Calculated properties

Q: What does rev-vdW-DF2 give for the band of the bend of CH bonded to two C and Ru (mixed with the skeletal bend at CH bonded to two C and Ru; the 6th highest in wavenumber of 6 such; 5 modes per cell) at the reacting site before the step O-Ru(C5H5)(CO)2* + H2O → O-Ru(OH)(CO)2* + CpH (earlier: RuCpEt(CO)2 binds at O-H and loses Et as C2H6) on α-cristobalite SiO2(101) with a single-silanol density of 4.9 nm⁻² (1.6 nm² per periodic cell) (remark: not checked against measurements)?
A: The integrated IR absorption intensity per cell, polarised along the surface normal is 13 km/mol.